Computed values

Li2PbNAs (P4/mmm) (-1% biaxial strain in the (001) plane) was studied in DFT-PBE, where its perpendicular strain ε⊥ along the (001) normal equals 0.489 %.

CsSn2Cl5 (I4/mcm) (+2% biaxial strain in the (001) plane) was studied in DFT-PBE, where its perpendicular strain ε⊥ along the (001) normal equals -1.403 %.

Within DFT (LDA), tetragonal ZnCuO₂ (P4̄m2) ((001) in-plane biaxial strain of +3%) is found to have a perpendicular strain ε⊥ along the (001) normal of -5.446 %.

tetragonal WTiO₄ (I4̄m2) ((001) in-plane biaxial strain of -2.25%) was studied in DFT (r2SCAN), where its perpendicular strain ε⊥ along the (001) normal equals 0.969 %.